## LaMg3In4 [P4/mmm, #123]
DFT-r2SCAN results
imaginary part of the interband dielectric function at 0.5 eV: 107
imaginary part of the interband dielectric function at 0.75 eV: 96
imaginary part of the interband dielectric function at 1 eV: 74
imaginary part of the interband dielectric function at 1.25 eV: 51
imaginary part of the interband dielectric function at 1.5 eV: 36
imaginary part of the interband dielectric function at 2 eV: 20

## Ba4Mn3HfO12 [R-3m, #166]
r2SCAN+U results
average partial charge on barium by Bader partitioning: 1.61 e
average partial charge on manganese by Bader partitioning: 1.96 e
average partial charge on hafnium by Bader partitioning: 2.66 e
average partial charge on oxygen by Bader partitioning: -1.25 e

## NbFeAl [P-62m, #189]
DFT-r2SCAN results
Fe–Al nearest-neighbor distance: 2.50 angstrom
Nb–Fe nearest-neighbor distance: 2.68 angstrom

## RbMgRhF6 [Imma]
DFT-r2SCAN results
bulk-to-shear modulus ratio: 1.56
speed of longitudinal sound waves: 4.82 km s⁻¹
shear-wave speed c_s: 2.83 km s⁻¹
mean sound velocity v_m: 3.14 km s⁻¹
Debye characteristic temperature: 378 K
minimum phonon thermal conductivity: 0.95 W/(m K)

## KNaAuP [P21/m]
r2SCAN+rVV10 results
energy spacing of the two uppermost valence bands: 0.01 eV

## Cr3RuRh2 [P4/mmm, #123]
DFT-r2SCAN results
(ρλ)_max (worst transport axis): 8.93 ×10⁻¹⁶ Ω m²

## MgCoIn [Pmmm, #47]
DFT-r2SCAN results
remark: metallic, and in good metals electrons carry most of the heat
bulk-to-shear modulus ratio: 1.54
speed of longitudinal sound waves: 4.85 km s⁻¹
shear-wave speed c_s: 2.86 km s⁻¹
mean sound velocity v_m: 3.17 km s⁻¹
Debye characteristic temperature: 352 K
minimum phonon thermal conductivity: 0.82 W/(m K)

## Ca3SbP [Cmcm, #63]
r2SCAN+rVV10 results
formation energy per atom: -1.26 eV/atom

## Ca2CoRu3Si4 [P-4m2, #115]
DFT-r2SCAN results
magnitude of C_Q(Co): 23.6 MHz
highest nuclear quadrupole resonance frequency of cobalt: 5.07 MHz

## La2Co2Cu [Immm, #71]
DFT-r2SCAN results
density of states at the Fermi energy: 0.50 per eV per atom

## PuBr3Cl [Imma]
r2SCAN+rVV10 results
principal EFG component V_zz at the Cl site: -7.10 ×10²¹ V/m²
EFG asymmetry parameter η at the Cl site: 0.34
magnitude of C_Q(Cl): 14.0 MHz
highest nuclear quadrupole resonance frequency of chlorine: 7.15 MHz

## Ba3CaP2Br2 [Cm]
r2SCAN+rVV10 shifted to the HSE06 gap results
calculated onset–gap separation (E_onset − E_gap): 0.06 eV
lowest photon energy with direct absorption coefficient α_dir ≥ 10 μm⁻¹: 2.57 eV
α_dir(589 nm): 2.5 per μm
theoretical maximum power conversion efficiency of a 0.5 μm thick solar cell from direct absorption: 21.4 %

## La5Ni5Zn2 [C2/m, #12]
DFT-r2SCAN results
density of states at the Fermi energy: 0.56 per eV per atom

## CaCuAg [P-6m2, #187]
DFT-r2SCAN results
absorption cross section per unit volume of a small sphere in water from 400 to 700 nm: 28 μm²/μm³
absorption cross section per unit volume of a small sphere in water from 700 to 1350 nm: 8.4 μm²/μm³

## NdFe2Ge2 [I4/mmm, #139]
DFT-r2SCAN results
5d-projected local density of states at the Fermi level per eV per neodymium atom: 0.37
3d-projected local density of states at the Fermi level per eV per iron atom: 0.64
4s-projected local density of states at the Fermi level per eV per germanium atom: 0.015
4p-projected local density of states at the Fermi level per eV per germanium atom: 0.16

## LaPt2Si2 [P21/c, #14]
DFT-r2SCAN results
density of states at the Fermi energy: 0.37 per eV per atom